Computed values

- ZrRb₂F₆ [P3̄m1], positive charge carriers (holes): r2SCAN + SOC (remark: The holes are so heavy that they may hop rather than move in bands, which the calculation assumes) peak thermoelectric power factor per relaxation time at 300 K 12 ×10¹⁰ W/(m K² s), peak thermoelectric power factor per relaxation time at 600 K 13 ×10¹⁰ W/(m K² s), peak thermoelectric power factor per relaxation time at 900 K 13 ×10¹⁰ W/(m K² s)
- KSb2 [C2/m], holes: HSE06 + SOC peak thermoelectric power factor per relaxation time at 300 K 22 ×10¹⁰ W/(m K² s), peak thermoelectric power factor per relaxation time at 600 K 39 ×10¹⁰ W/(m K² s), peak thermoelectric power factor per relaxation time at 900 K 49 ×10¹⁰ W/(m K² s)
- BaB₁₂H₁₂ [P31c], electron carriers: HSE06 + SOC peak thermoelectric power factor per relaxation time at 300 K 6.4 ×10¹⁰ W/(m K² s), peak thermoelectric power factor per relaxation time at 600 K 13 ×10¹⁰ W/(m K² s), peak thermoelectric power factor per relaxation time at 900 K 17 ×10¹⁰ W/(m K² s)
- CuSrTeF [P4/nmm], positive charge carriers (holes): r2SCAN + SOC peak thermoelectric power factor per relaxation time at 300 K 5.7 ×10¹⁰ W/(m K² s), peak thermoelectric power factor per relaxation time at 600 K 19 ×10¹⁰ W/(m K² s), peak thermoelectric power factor per relaxation time at 900 K 33 ×10¹⁰ W/(m K² s)
- Be2SnGeP4 [I-4], holes: HSE06 + SOC peak thermoelectric power factor per relaxation time at 300 K 11 ×10¹⁰ W/(m K² s), peak thermoelectric power factor per relaxation time at 600 K 36 ×10¹⁰ W/(m K² s), peak thermoelectric power factor per relaxation time at 900 K 70 ×10¹⁰ W/(m K² s)
- vacancy-ordered double perovskite TiRb₂Br₆, electron carriers: r2SCAN + SOC (remark: The undoped crystal's own electrons and holes change the coefficient by 10 μV/K or more up to 10¹⁸ per cm³ at 900 K, and the second set's often at heavier doping and lower temperature too. Those values hang on the gap, and on giving electrons and holes the same relaxation time. r2SCAN usually makes a gap too narrow. HSE06 gives these bands a gap of 2.51 eV) peak thermoelectric power factor per relaxation time at 300 K 19 ×10¹⁰ W/(m K² s), peak thermoelectric power factor per relaxation time at 600 K 21 ×10¹⁰ W/(m K² s), peak thermoelectric power factor per relaxation time at 900 K 20 ×10¹⁰ W/(m K² s)
- ZnMgS₂ [P4̄m2], electron carriers: r2SCAN + SOC peak thermoelectric power factor per relaxation time at 300 K 2.0 ×10¹⁰ W/(m K² s), peak thermoelectric power factor per relaxation time at 600 K 5.4 ×10¹⁰ W/(m K² s), peak thermoelectric power factor per relaxation time at 900 K 9.8 ×10¹⁰ W/(m K² s)
- BeHg₂Te₃ [Cmc2₁], positive charge carriers (holes): r2SCAN + SOC (remark: The undoped crystal's own electrons and holes change the coefficient by 10 μV/K or more up to 10¹⁸ per cm³ at 900 K, and the second set's often at heavier doping and lower temperature too. Those values hang on the gap, and on giving electrons and holes the same relaxation time. r2SCAN usually makes a gap too narrow. HSE06 gives these bands a gap of 0.93 eV) maximum S²σ/τ at 300 K for abs(S) ≥ 100 μV/K 3.4 ×10¹⁰ W/(m K² s)
- anti-Ruddlesden-Popper Sr4Sb2O [I4/mmm], holes: HSE06 + SOC peak thermoelectric power factor per relaxation time at 300 K 5.8 ×10¹⁰ W/(m K² s), peak thermoelectric power factor per relaxation time at 600 K 14 ×10¹⁰ W/(m K² s), peak thermoelectric power factor per relaxation time at 900 K 22 ×10¹⁰ W/(m K² s)
- cubic perovskite SnBaO₃, positive charge carriers (holes): HSE06 + SOC peak thermoelectric power factor per relaxation time at 300 K 32 ×10¹⁰ W/(m K² s), peak thermoelectric power factor per relaxation time at 600 K 64 ×10¹⁰ W/(m K² s), peak thermoelectric power factor per relaxation time at 900 K 89 ×10¹⁰ W/(m K² s)
- HfNBr [Pmmn], positive charge carriers (holes): r2SCAN + SOC peak thermoelectric power factor per relaxation time at 300 K 6.6 ×10¹⁰ W/(m K² s), peak thermoelectric power factor per relaxation time at 600 K 13 ×10¹⁰ W/(m K² s), peak thermoelectric power factor per relaxation time at 900 K 19 ×10¹⁰ W/(m K² s)
- SrYCuSe2S [Cmcm], electrons: r2SCAN + SOC peak thermoelectric power factor per relaxation time at 300 K 3.6 ×10¹⁰ W/(m K² s), peak thermoelectric power factor per relaxation time at 600 K 10 ×10¹⁰ W/(m K² s), peak thermoelectric power factor per relaxation time at 900 K 18 ×10¹⁰ W/(m K² s)